Q: What does r²SCAN+D4 give for ordered Ga0.2Al0.8As (I-4m2, #119) (remark: doubtful)?
A: The electron effective mass is 0.33 m_0.

Q: What does HSE12s give for a Zn3HgSTe3(11-20) slab (P3m1, #156) (film thickness 10.6 Å)?
A: The CBM depth below vacuum is 3.62 eV.